First-principles data

| Formula | Space group | Case | Method | Remark | Result |
|---|---|---|---|---|---|
| hydroxylated α-Al2O3(1-102), with 4.1 terminal OH and 4.1 bridging OH per nm², after adsorbing 6.6 HCl per nm² | - | removal of one surface atom as AlCl3(g), surface area of 1.22 nm² per cell | RPBE//r2SCAN+rVV10 | not checked against measurements; a rebuilt layer, which a real surface needn't reach; an upper bound; the starting surface has a lower form | E<sub>removal</sub> (easiest site found, any ligands from the surface) 0.52 eV |
| single Mn adatom at a type-A step edge (square microfacet) of Rh(111) | - | - | transition-state theory on r2SCAN+rVV10 with PBEsol's prefactor | this method missed its lab check on barriers; the slab's magnetism may be an artefact; the prefactor is assumed, and may be tenfold off | Γ<sub>ex</sub> per path for step descent at 25 °C 3.0 s⁻¹; Γ<sub>ex</sub> per path for step descent at 100 °C 730 s⁻¹; Γ<sub>ex</sub> per path for step descent at 250 °C 380000 s⁻¹; Γ<sub>ex</sub> per path for step descent at 400 °C 1.2e+07 s⁻¹ |
| H(ads) on NiAl(110) with Al/Ni termination and 7.5 I(ads) per nm² already present | - | in-plane cell area 0.94 nm² | rev-vdW-DF2 | - | Bader charge on the adsorbate (net) -0.42 e; adsorption-induced work function shift Δφ 0.02 eV; upper end of the adsorbate's harmonic vibrational spectrum 1262 cm⁻¹ |
| Ga1 P1 | F-43m | cleavage on the (111) plane, separated into stepped faces in a 7.71 Å by 7.71 Å, 60° simulation cell | r2SCAN+rVV10 on r2SCAN geometries | not checked against measurements; may depend on the slab's thickness | relaxed work of separation W<sub>sep</sub> for the lowest-energy structure found with r2SCAN (both surfaces combined) 2.59 J/m^2 |
| Br-modified Si(100) (8.5 Br atoms/nm² added to the clean p(2×2) buckled-dimer surface) | - | recoil ejection of SiBr3 from the surface, T = 0 K, supercell area 1.18 nm², outward normal recoil of the whole SiBr<sub>3</sub> species, with its Si atom 1.48 Å deeper than the topmost atom and 1 Si–Si bond to the surface | PBEsol on r2SCAN geometries | the same calculation in r2SCAN missed its lab check on differences between elements' cohesive energies | neutral SiBr<sub>3</sub> removal energy at frozen geometry 2.53 eV |
| Al2O3 on Al0.25Ga0.75N(0001) | - | N dangling bond (backed by three Al) (charge -1; 1.3 Å into the Al0.25Ga0.75N from the interface at the N face (000-1) of Al0.25Ga0.75N; nearest its centre are N at 0.0 Å, Al at 1.8 Å and Al at 1.8 Å) in a stack | PBEsol on HSE06 geometries | atoms' shifts narrowly missed their lab check; one small model of the interface; the glass has partly ordered | defect-induced N 1s XPS binding energy shift in the initial-state approximation, averaged over the 4 atoms forming the lower-valued of 2 sets located 3.2 Å from the center of the defect -0.37 eV; defect-induced N 1s BE shift without final-state effects (one atom 3.2 Å from the defect center, higher signed value of the 2 site types there) -0.30 eV; defect-induced O 1s core-level binding-energy shift without final-state effects, for an individual atom 3.3 Å from the defect centre -0.46 eV; defect-induced O 1s core-level binding-energy shift without final-state effects, for an individual atom 3.5 Å from the defect centre -0.40 eV; defect-induced Ga 2p core-level binding-energy shift without final-state effects, for an individual atom 3.6 Å from the defect centre -0.30 eV |
| clean GaN(0001) with N adatoms, strained by −1.5% in its plane | - | reaction 2 N (adatoms) → N2(g) (desorption of a group V dimer) at two adatoms in neighbouring hollows (bare N and bare N), not counting the cost of moving one adatom there from the 2×2 pattern, 1.02 nm² cell | transition-state theory on RPBE//r2SCAN+rVV10 | not checked against measurements; a spin crossing wasn't calculated; a structure isn't fully relaxed; its electronic state is in doubt; the forward barrier counts from a state in which a bond has already changed; the path was followed in a higher electronic state | log10 of the rate coefficient in s⁻¹ for the barrier crossing out of an intermediate at 700 °C -0.7; log10 of the rate coefficient in s⁻¹ for the barrier crossing out of an intermediate at 900 °C 1.8; log10 of the rate coefficient in s⁻¹ for the barrier crossing out of an intermediate at 1100 °C 3.6 |
| a-In-Zn-O (cation ratio In:Zn = 1:1) | - | In atom (bonded to 4 O; 3.74 Å from the defect) at an O vacancy (charge 0; the missing O was bonded to 3 In and 1 Zn; nearest metals Zn at 1.6 Å, In at 2.0 Å, In at 2.0 Å, In at 2.9 Å and In at 3.1 Å) | HSE06 on r2SCAN geometries | such values missed their lab check, which had only other elements; a learned potential made the glass | ¹¹⁵In quadrupolar coupling constant C_Q 263 MHz |
| HfZrO4 | Pc | Y on Zr's site next to Y on Zr's site, polar orthorhombic phase, Hf and Zr in alternate (001) planes, charge 0, atom: Y with 8 O at 2.16 to 3.05 Å, part of the defect | r2SCAN ΔSCF | such values missed their lab check, which had only other elements | Y 3d XPS chemical shift vs. Y on the Hf site (q = -1) 0.13 eV; Y 3d initial-state CLS vs. Y_Hf (q = -1) 0.11 eV; core-hole screening contribution to the Y 3d binding-energy shift with respect to substitutional Y_Hf with charge -1 0.02 eV |
| W vacancy near the amorphous HfO<sub>2</sub>/monolayer WSe<sub>2</sub> interface | - | 3.2 Å into monolayer WSe<sub>2</sub> from interface 2, site bonded to 6 Se | HISS | one site in one model; the carrier is trapped on other atoms nearby; not converged with the cell's size; the same calculation in HSE06 missed its lab check | -3/-4 transition energy above the valence-band top of single-layer WSe<sub>2</sub> 1.47 eV |
| F/AlN(0001) at θ = 0.75 F per surface Al | - | surface Al atom (bonded to F and 3 N; 1.8 Å below the adsorbate-free surface's top heavy atom) beside reacted ZnEt2 (split into C2H5Zn (on F) and C2H5 (on Al)), at a coverage of 1.00/nm² | r2SCAN on r2SCAN+rVV10 geometries | the slab has an unscreened polarization field; other products may be lower | ground-state q<sub>Bader</sub>(Al) 2.43 e; q<sub>Bader</sub>(Al) with the core hole (hole charge included) 2.77 e |
| wet-etch step in which H<sub>3</sub>PO<sub>4</sub> and H<sub>3</sub>O⁺ in water jointly break the Si-O bond of the SiO<sub>2</sub> cluster model SiF<sub>3</sub>-OSiH<sub>3</sub> | - | 1 M pre-complexed etchant, +3 explicit H2O, associative route | B3LYP-D4/C-PCM | this method missed its lab check; rough, as its top isn't a saddle | increase in Gibbs energy at 25 °C across the pair of points setting the barrier in ωB97M-V 51.6 kJ/mol |
| solute Ni atom at the [1-10] symmetric tilt CSL boundary Σ27(115) in fcc Cu | - | area per solute atom of 1.00 nm² | RPBE | only its sign in r2SCAN was checked against measurements | Rice-Wang embrittlement energy per solute atom, signed negative for embrittlers and positive for cohesion enhancers, solute at its lowest-energy site on either fracture surface 0.02 eV |
| non-crystalline GeSe<sub>2</sub> | - | one Cl2 molecule, guest in the most stable position of one cell, its centre 3.25 Å from the nearest atom of the empty glass, nearest guest–host pair Cl–Se at 2.69 Å | PBE0-D3(BJ) on r2SCAN+rVV10 geometries | not checked against measurements; a learned potential made the glass; for the intact gas, which may also react with the glass; the gas is partly an ion, which semilocal DFT favours | dissolution energy (referenced to the free gas, negative if favorable) -0.50 eV |
| Al(CH<sub>3</sub>CH(CH<sub>2</sub>)CH<sub>3</sub>)2(Cp)* → Al(CH<sub>3</sub>CH(CH<sub>2</sub>)CH<sub>3</sub>)(Cp)* + CH<sub>3</sub>CH(CH<sub>2</sub>)CH<sub>3</sub>* on the Al/Ir-terminated IrAl(110) surface | - | - | optB88-vdW//rev-vdW-DF2 | the same calculation in rev-vdW-DF2 missed its lab check; an adsorbate's ring lies on the surface, and has nearly left its metal | transition-state energy relative to the adsorbed reactant 0.50 eV |
| zinc blende GaAs | - | Ti in an interstitial position, q = +1, 2S = 3, no scattering by free electrons or holes | r2SCAN + T-matrix and Boltzmann transport | this method missed its lab check on dopants that give free carriers; the defect's scattering is probably a little low; leaves out scattering by the defect's spin or reorientation | defect density threshold for 10% suppression of κ<sub>ph</sub> at T = 300 K 1.7e+19 cm⁻³; defect density threshold for 50% suppression of κ<sub>ph</sub> at T = 300 K 2.5e+20 cm⁻³ |
| SiC | F-43m | Al on Si's site at the Si core of the Lomer edge dislocation, Burgers vector 1/2⟨110⟩, line along ⟨110⟩, glide plane (001), core structure: 5/7 ring, one defect per 12.3 Å of line | r²SCAN | the crystal between the cell's cores is strongly sheared | shortest interatomic distance from Al in the bulk crystal (charge state -1) 1.97 Å; net charge on the aluminum atom from Löwdin population analysis, for the bulk defect with total charge -1 0.82 e |
| W at the Ir/TaN coincidence phase boundary, (111) plane of Ir against the N-terminated (0001) plane of WC-type TaN | - | most favorable segregation site, 1 solute per 1.02 nm², supercell with 16:13 surface cells, rotation angle 13.9°, in-plane strains in TaN of 2.7% and 2.7% | r²SCAN | an idealized interface, with no sites tried inside the TaN | shortest W-N distance from the solute 1.94 Å; shortest W-Ir distance from the solute 2.53 Å; q<sub>Bader</sub> of the W solute 1.60 e; m<sub>Hirshfeld</sub> of the W solute 0.00 μ_B; atomic volume of the W solute (Voronoi) 14.9 Å³ |
| Si vacancy near the Si/Si<sub>0.75</sub>Ge<sub>0.25</sub>(001) interface, with the Si pseudomorphic | - | site with 4 bonded Si neighbours, 7.4 Å into Si from interface 1 | HISS | one site in one model; one charge is only metastable; the same calculation in HSE06 missed its lab check | (+2/+1) charge transition level above the VBM of Si<sub>0.75</sub>Ge<sub>0.25</sub> -0.08 eV; (-1/-2) charge transition level above the VBM of Si<sub>0.75</sub>Ge<sub>0.25</sub> 1.11 eV |
| single He atom inserted into amorphous WN | - | ensemble mean over cells, highest-energy saddle on the easiest percolating route | r²SCAN | a learned potential made the glass | nearest-neighbour distance of He 1.88 Å; coordination of He 4.7 |
| nitrogen vacancy with added OH near the interface of Si<sub>3</sub>N<sub>4</sub> on silicon(001) | - | 0.1 Å deep in Si, measured from interface 1 | HSE | one site in one model; the passivant doesn't stay bonded at the defect | net spin magnetic moment in charge state +2 0.00 μ_B |
| bare (10-10) β-Si<sub>3</sub>N<sub>4</sub> | - | surface N atom (bonded to 3 Si; 2.0 Å below the adsorbate-free surface's top heavy atom) beside reacted ZrCl4 (split into Cl2Zr (on N and Si) and 2 × Cl (on Si)), at a coverage of 0.76/nm² | PBEsol ΔSCF on r2SCAN+rVV10 geometries | its lab check passed, but had no case like this; other products may be lower | binding energy E<sub>b</sub> of the nitrogen 1s level with respect to the vacuum level of the surface without adsorbates (calibrated to one measured line) 403.80 eV; N 1s core-level shift with respect to the substrate line 0.14 eV |
| vapor-phase ligand metathesis of Mo(CH<sub>3</sub>)<sub>3</sub>F<sub>3</sub> with Al(CH<sub>3</sub>)<sub>3</sub> giving Mo(CH<sub>3</sub>)<sub>4</sub>F<sub>2</sub> and Al(CH<sub>3</sub>)<sub>2</sub>F | - | - | transition-state theory with Eckart tunneling on ωB97M-V//ωB97X-D3(BJ) | not checked against measurements; in ωB97M-V at 300 °C it's limited by collisions, so only an upper bound; overstated, as the saddle lies below the reactants | high-pressure-limit log₁₀(reaction efficiency per collision) at 100 °C 0.0; high-pressure-limit log₁₀(reaction efficiency per collision) at 200 °C 0.0; high-pressure-limit log₁₀(reaction efficiency per collision) at 300 °C -0.1; high-pressure-limit log₁₀(reaction efficiency per collision) at 400 °C -0.4 |
| rock salt MgO | - | Co in an interstitial position, in the energetically most favorable arrangement on its migration route | HSE | a rival form or path lies close; not checked against measurements | relaxation volume in charge state +1 with the Fermi level at the valence band maximum 22.4 Å³; V<sub>rel</sub> (q = +1, E<sub>F</sub> = CBM) 32.7 Å³ |
| Ca and Zr co-doped wurtzite AlN (8.33% and 8.33% of cation sites, respectively) | - | (0001)-oriented film at +3% epitaxial strain, biaxial, one Al<sub>40</sub>Ca<sub>4</sub>Zr<sub>4</sub>N<sub>48</sub> special quasirandom structure, uniform switching through the hexagonal layered (h-BN-type) phase | r2SCAN+rVV10 | - | V‡ per cation site 20.81 Å³; c/a ratio at the saddle point 1.334; calculated bandgap (at the transition state) 1.94 eV |
| the aqueous cleavage of the Si-O bond of Si(CH3)2-O in the ring Si(CH3)2O(SiH2O)2 (a cluster model of a low-k organosilicate) by HF2⁻ | - | 3 further explicit waters, etchant at 1 mol/L, associative path | ωB97M-V/C-PCM//B3LYP-D4 | this method missed its lab check; the change with temperature is unreliable | base-10 logarithm of the per-bond Eyring rate in s⁻¹ at 80 °C and an etchant concentration of 1 mol L⁻¹ -2.5 |
| α-cristobalite SiO<sub>2</sub>(101) slab with single (Q3) silanols at a coverage of 4.9 nm⁻² | - | Sn atom (in C8H21N2Sn; bonded to 2 N and C, and to O of the surface) of the adsorbed product of the step O-H* + Sn(tBu)(NMe2)3 → O-Sn(tBu)(NMe2)2* + HNMe2, at a coverage of 0.61/nm² | PBEsol ΔSCF on r2SCAN+rVV10 geometries | not checked against measurements; the product may have lower forms | core-level Sn 3d5/2 binding-energy shift (relative to Sn bonded to 3 N and C in gaseous Sn(tBu)(NMe2)3) 1.20 eV |
| aqueous-phase scission of the silicon–oxygen bond in SiF<sub>3</sub>-OSi(OH)<sub>3</sub> (a molecular model for SiO<sub>2</sub>) by HF | - | no additional explicit waters, 1 M etchant, associative pathway | ωB97M-V/SMD//B3LYP-D4 | this method missed its lab check; the change with temperature is unreliable | largest free energy barrier at 80 °C measured from the reactants or any preceding minimum 108.0 kJ/mol; base-10 logarithm of the per-bond Eyring rate in s⁻¹ at 80 °C and an etchant concentration of 1 mol L⁻¹ -3.1 |
| reaction MoOCl4(g) + 3 SiH4(g) → MoSi2(s) + SiCl4(g) + 5 H2(g) + H2O(g) | - | - | ωB97M(2) with measured sublimation enthalpies and rev-vdW-DF2's formation energy of the solid | the same calculation in ωB97M-V missed its lab check | reaction enthalpy at 298 K -5.33 eV |
| aqueous conversion of [Bi(NO3)(OH)(H2O)5]⁺ (distorted pentagonal bipyramidal, singlet, ligand bound by 1 O) to [Bi(NO3)(OH)(H2O)4]⁺ (pentagonal pyramidal, singlet, ligand bound by 1 O) | - | balanced by liquid water; ligand, in any protonation state: nitrate | r2SCAN-D4/SMD//B3LYP-D4 with no outer waters | not checked against measurements | ΔG°(25 °C) -11.7 kJ/mol |
| single S atom on a pristine freestanding 1H-WSe<sub>2</sub> monolayer | - | - | rev-vdW-DF2 on r2SCAN+rVV10 geometries | r2SCAN+rVV10 missed the one such barrier measured; bonds of the sheet break open; the guest pulls one of the sheet's atoms from its place; a trap on the path costs more to leave; the atom probably desorbs more easily than it passes; partly strain, at r2SCAN+rVV10's lattice constant | permeation barrier across the sheet relative to the landing site 3.78 eV |
| Si3 W5 | I4/mcm | W<sub>5</sub>Si<sub>3</sub> structure, under uniaxial tensile stress along [100] | RPBE | - | true stress at 15% tensile strain 21.6 GPa; true stress at 17.5% tensile strain 22.0 GPa; true stress at 20% tensile strain 21.9 GPa; true stress at 22.5% tensile strain 21.8 GPa; true stress at 25% tensile strain 21.7 GPa; true stress at 27.5% tensile strain 20.5 GPa |